Calculated properties

## tetragonal Co₄Pt (110) surface (space group I4/m), t_film = 4.0 Å
PBEsol results
surface energy: 2.94 J m-2